ZrNbN$_2$ in R$\bar{3}$m, No. 166
functional: DFT-PBEsol
density of states within about 0.2 eV of the Fermi level: 0.358 states/eV per atom
mean Fermi velocity: 8.478 10⁵ m/s

InSn in Cmme, No. 67, (100) biaxial strain, ε = -3%
functional: DFT-PBE
remark: doubtful: the k-mesh, or the interpolation on it, may be too coarse
density of states within about 0.2 eV of the Fermi level: 0.513 states/eV per atom
mean Fermi velocity: 9.735 10⁵ m/s

Ba2PbSnO6 in P4/mmm, -0.5% biaxial strain in the (001) plane
functional: DFT-PBEsol
remark: doubtful
density of states within about 0.2 eV of the Fermi level: 0.042 states/eV per atom

Pd4GeSi3 in R3
functional: DFT-PBEsol
density of states within about 0.2 eV of the Fermi level: 0.290 states/eV per atom

Fe$_2$CoPd in P4/mmm, No. 123, (001) biaxial strain, ε = -1.5%
functional: DFT-PBE
density of states within about 0.2 eV of the Fermi level: 0.821 states/eV per atom
mean Fermi velocity: 3.183 10⁵ m/s
spin polarisation near the Fermi level: -62.46 %
largest spin moment on one atom: 2.800 μB

Ti$_2$CSi in R$\bar{3}$m, No. 166
functional: DFT-r2SCAN
density of states within about 0.2 eV of the Fermi level: 0.450 states/eV per atom
mean Fermi velocity: 4.337 10⁵ m/s

C$_2$Si$_3$ in Cm, No. 8, -3.6% [100] uniaxial strain
functional: DFT-r2SCAN
density of states within about 0.2 eV of the Fermi level: 0.104 states/eV per atom

Mn$_3$AuZn$_2$ in Cmmm, No. 65, ε = +1.6% along [001], all other strain components zero
functional: WC
density of states within about 0.2 eV of the Fermi level: 0.854 states/eV per atom
spin polarisation near the Fermi level: -59.00 %
largest spin moment on one atom: 3.288 μB

CaMgCuO3 in Imm2
functional: rSCAN
density of states within about 0.2 eV of the Fermi level: 0.115 states/eV per atom

In$_4$NSb$_3$ in P3m1, No. 156
functional: SCAN
density of states within about 0.2 eV of the Fermi level: 0.194 states/eV per atom

SrNi$_2$As$_2$ in I4/mmm, No. 139, (001) biaxial strain, ε = +2.4%
functional: DFT-PBE
density of states within about 0.2 eV of the Fermi level: 0.558 states/eV per atom
energy relative to the unstrained cell: 5.512 meV/atom
mean in-plane stress, positive in tension: 2.529 GPa

NbCo2Cu in P3m1
functional: DFT-PBE
density of states within about 0.2 eV of the Fermi level: 0.892 states/eV per atom
mean Fermi velocity: 3.132 10⁵ m/s
spin polarisation near the Fermi level: -47.63 %
largest spin moment on one atom: 1.698 μB